Computed values

r²SCAN predicts that the 99Ru Mössbauer spectrum of Y<sub>4</sub>NiRu<sub>2</sub> (space group R-3m) has an isomer shift against Ru metal (Ru) of 0.22 mm/s, a quadrupole coupling (Ru) of -0.06 mm/s, a field gradient Vzz (Ru) of -0.81 ×10²¹ V/m² and a field gradient's asymmetry (Ru) of 0.00. r²SCAN predicts that RbTcF8 (space group P4/nmm) has a nearest neighbours (Tc–F) of 1.89 Å and a nearest neighbours (Rb–F) of 2.98 Å. r2SCAN+rVV10 predicts that NbHPo<sub>2</sub> (space group R3m) has an energy of formation of -0.34 eV per atom. r2SCAN+rVV10 predicts that RbPmTe4 (space group P4/nbm) has an electron density of states mass of 2.3 m_e, an effective density of conduction states at 300 K of 8.7e+19 per cm³, a distance to the next conduction band of 0.20 eV, a hole mass of 0.40 m_e, a hole density of states mass of 0.88 m_e and an effective density of valence states at 300 K of 2.1e+19 per cm³. r²SCAN predicts that AuSn<sub>3</sub>P<sub>2</sub> (space group I4/mmm) has a mean Bader basin volume (Au) of 25.1 Å³, a mean Bader basin volume (Sn) of 19.9 Å³ and a mean Bader basin volume (P) of 23.4 Å³. r2SCAN+rVV10 predicts that C<sub>6</sub>H<sub>8</sub>O<sub>4</sub>Zn (space group P2/c) has an electrons per atom (filled shells, O 2p) of 4.8 and a band centre from the valence band top (filled shells, O 2p) of -3.00 eV. r2SCAN+U predicts that Y2NiRhO6 (space group C2/m) has a mean Bader charge (Y) of 2.24 e, a mean Bader charge (Ni) of 1.35 e, a mean Bader charge (Rh) of 1.56 e and a mean Bader charge (O) of -1.23 e. r²SCAN predicts that TiNb<sub>2</sub>B<sub>6</sub> (space group P6/mmm) has a reflectance (450 nm) of 43 %, a reflectance (550 nm) of 59 %, a reflectance (633 nm) of 65 % and a reflectance (650 nm) of 65 %. r²SCAN gives ZrTiAuIn (space group P4mm) a resistivity times mean free path along worst axis of 22.4 ×10⁻¹⁶ Ω m² and a spin polarisation of current of 3 %. r2SCAN shifted to the HSE06 gap predicts that BaRuSbO<sub>6</sub> (space group P312) has a refractive index at 589 nm (across c) of 2.25 and a refractive index at 589 nm (along c) of 2.06. r²SCAN predicts that the 119Sn Mössbauer spectrum of Mg<sub>3</sub>Rh<sub>3</sub>Sn (space group R-3m) has an isomer shift against CaSnO3 or SnO2 (Sn) of 1.48 mm/s, a quadrupole splitting (Sn) of -1.22 mm/s, a field gradient Vzz (Sn) of 14.7 ×10²¹ V/m² and a field gradient's asymmetry (Sn) of 0.00. r²SCAN gives Rb<sub>3</sub>NaV<sub>2</sub>O<sub>7</sub> (space group C2/m) a nearest neighbours (V–O) of 1.68 Å, a nearest neighbours (Na–O) of 2.37 Å and a nearest neighbours (Rb–O) of 2.87 Å. r²SCAN predicts that Rh5Zn2InB2 (space group P4/mbm) has a reflectance (450 nm) of 47 %, a reflectance (550 nm) of 49 %, a reflectance (633 nm) of 49 % and a reflectance (650 nm) of 49 %. r2SCAN shifted to the HSE06 gap predicts that YAgW<sub>2</sub>O<sub>8</sub> (space group P-1) has a refractive index at 589 nm (at 17° from b) of 2.15, a refractive index at 589 nm (at 13° from a) of 2.24 and a refractive index at 589 nm (nearly perpendicular to the ab plane) of 2.38. r²SCAN gives BaAuAl2Sn (space group I4mm) a bulk modulus of 61 GPa. r²SCAN predicts that ZrTiO<sub>4</sub> (space group P2<sub>1</sub>2<sub>1</sub>2) has an elastic constant (C44) of 74.6 GPa, an elastic constant (C55) of 83.1 GPa and an elastic constant (C66) of 114 GPa. r²SCAN predicts that ScAl2B6 (space group P6/mmm) has a nearest neighbours (B–B) of 1.73 Å, a nearest neighbours (Al–B) of 2.42 Å and a nearest neighbours (Sc–B) of 2.44 Å. r²SCAN predicts that ScHfSb (space group I4/mmm) has a quadrupole coupling size (Hf) of 894 MHz, a highest NQR line (Hf) of 191 MHz, a field gradient Vzz (Sb) of -0.18 ×10²¹ V/m², a field gradient's asymmetry (Sb) of 0.00, a quadrupole coupling size (Sb) of 2.33 MHz and a highest NQR line (Sb) of 0.700 MHz. r²SCAN gives La2Pd4AlSn (space group P-3m1) a states at Fermi level with spin-orbit coupling of 0.59 per eV per atom. r2SCAN+rVV10 shifted to the HSE06 gap predicts that C<sub>18</sub>H<sub>8</sub>N<sub>2</sub> (space group P2<sub>1</sub>/c) has a refractive index at 589 nm (at 22° from a) of 1.63, a refractive index at 589 nm (along b) of 2.58 and a refractive index at 589 nm (at 34° from c) of 4.28. r²SCAN gives CaRu<sub>2</sub>GeN (space group Cmcm) a unscreened plasma energy of free electrons of 3.60 eV, a least unscreened plasma energy over polarisations of 3.28 eV, a lowest plasmon of 17.84 eV, a sunlight absorbed by an opaque piece of 45 %, a daylight through a 10 nm film of 21 % and a width of hyperbolic range of 0.00 eV. r²SCAN predicts that Nb<sub>3</sub>AuC (space group Cmcm) has a reflectance (450 nm) of 53 %, a reflectance (550 nm) of 57 %, a reflectance (633 nm) of 56 % and a reflectance (650 nm) of 56 %. r2SCAN+rVV10 gives WS<sub>8</sub>Cl<sub>6</sub> (space group P-1) a hole mass (at 5° from b) of 4.0 m_e, a hole mass (at 6° from the normal to the bc plane) of 8.2 m_e and a hole mass (at 7° from c) of 16 m_e. r2SCAN+rVV10 gives RbTlI<sub>2</sub> (space group P4/mmm) a mean electron mass of 0.26 electron masses. r2SCAN+rVV10 predicts that LiTlBe<sub>2</sub>Cl<sub>6</sub> (space group C2/c) has a volume of 24.0 Å³ per atom. r2SCAN+U predicts that RbMn4(PO4)3 (space group Pnnm) has an energy of formation of -2.46 eV per atom. r²SCAN gives NiIrGaAl (space group P4mm) an absorption of a small sphere in water (400 to 700 nm) of 19 μm²/μm³ and an absorption of a small sphere in water (700 to 1350 nm) of 6.1 μm²/μm³. r2SCAN+rVV10 predicts that La<sub>3</sub>MgO (space group Pmmm) has a shear modulus of 26.1 GPa, a Young's modulus of 66.0 GPa, a Poisson ratio of 0.26, a density of 5.61 g/cm³, a hydrostatic bulk modulus of 45.4 GPa and a universal anisotropy index of 0.41. r²SCAN predicts that MgAlCrS<sub>4</sub> (space group Imma) has a bulk modulus of 88 GPa. r²SCAN gives La<sub>2</sub>ScGa (space group P2<sub>1</sub>/m) a resistivity times mean free path along worst axis of 59.0 ×10⁻¹⁶ Ω m². r²SCAN predicts that Sc3TiN4 (space group Cmmm) has a states at the Fermi level per eV per atom of its element (Sc 3d) of 0.18, a states at the Fermi level per eV per atom of its element (Ti 3d) of 0.62 and a states at the Fermi level per eV per atom of its element (N 2p) of 0.057. r2SCAN+rVV10 predicts that La4As3Se (space group I4/mmm) has a mean Bader basin volume (La) of 23.1 Å³, a mean Bader basin volume (As) of 35.6 Å³ and a mean Bader basin volume (Se) of 33.4 Å³.